| Crystal | Symmetry | System | Functional | Result |
|---|---|---|---|---|
| trigonal HfV5CN5 | P3m1 | -1.2% biaxial strain in the (0001) plane | LAK | near-Fermi-level density of states (DOS, window half-width ≈ 0.4 eV) 0.602 states/eV per atom |
| orthorhombic WMoSe6 | Cmmm | - | DFT (PBE) | near-Fermi-level density of states (DOS, window half-width ≈ 0.4 eV) 0.793 states/eV per atom |
| Ta3NbCr2N6 | Pm | spins alternating (001) planes | vdW-DF-C09 | near-Fermi-level density of states (DOS, window half-width ≈ 0.4 eV) 0.480 states/eV per atom; maximum local spin moment 1.425 Bohr magnetons |
| hexagonal W6MoN7 | P-6m2 | +3% biaxial strain in the (11-20) plane | DFT (PBE) | near-Fermi-level density of states (DOS, window half-width ≈ 0.4 eV) 0.546 states/eV per atom |
| Pd3Co5Si8 | Cm | - | DFT (PBEsol) | near-Fermi-level density of states (DOS, window half-width ≈ 0.4 eV) 0.345 states/eV per atom |
| MnMoN2 | P-6m2 | at 3 GPa | DFT (PBEsol) | near-Fermi-level density of states (DOS, window half-width ≈ 0.4 eV) 0.473 states/eV per atom; maximum local spin moment 1.978 Bohr magnetons |
| trigonal MgCdSn4O6 | P3m1 | - | DFT (PBE) | near-Fermi-level density of states (DOS, window half-width ≈ 0.4 eV) 0.201 states/eV per atom |
| NbSi3C2Ge2 | P3m1 | at 4 GPa | DFT-LDA | near-Fermi-level density of states (DOS, window half-width ≈ 0.4 eV) 0.369 states/eV per atom |